compound	space group	case	theory	remark	result
LaMn₂Li₃	P6/mmm	point defect Y(La), 1 in 6	DFT (PBEsol)	-	substitutional energy 0.09 eV
InGa₃C₃	P6̄m2	-	DFT (PBEsol)	-	stiffness matrix element C33 245.1 GPa; stiffness matrix element C44 6.86 GPa
MoAl₅	R3̄c	point defect v(Mo)⁰, 48-atom cell	DFT-LDA	-	D(E) averaged from about 0.4 eV below to about 0.4 eV above EF 0.283 states/eV per atom
RuNiAgAl2	I4mm	-	DFT (PBEsol)	-	lattice parameter a 2.978 Å; unit-cell parameter c 15.14 Å; density 7.956 g cm⁻³; nearest-neighbor distance averaged over all atoms 2.535 Å; shortest interatomic distance d_min 2.475 Å
WMo₂C₃	P6̄m2	(112̄0) surface, 5.8 Å film	r2SCAN meta-GGA	-	D(E) averaged from about 0.2 eV below to about 0.2 eV above EF 0.527 states/eV per atom
MgSc₃In₃HfO₁₂	C2	-	DFT-LDA	doubtful: it includes the strain energy of another functional's geometry	ΔEf -2.82 eV/atom
B2 CoAl	Pm-3m	neutral Al vacancy, 32-atom cell, Al-rich	DFT (PBE)	-	E_form 3.14 eV
B1 hafnium mononitride	-	-	WC	-	D(E) averaged from about 0.4 eV below to about 0.4 eV above EF 0.282 states/eV per atom
GaBP₂	P3m1	-	DFT (PBE)	-	bulk modulus B 103 GPa
MgInAl₂Si₂	Pmn2₁	(100) surface, 6.0 Å film	DFT-LDA	-	surface formation energy 0.84 J/m2
Ta₂NbN₃	P6̄	point defect C(N), 1 in 18	DFT (PBEsol)	doubtful: it includes the strain energy of another functional's geometry	substitutional energy 2.04 eV
ScIn3O6	R3	neutral In vacancy (site 1 of 3), 30-atom cell	DFT (PBE)	-	total spin magnetic moment of the cell 3 μ_B; largest local spin magnetic moment μ_spin 0.328 μ_B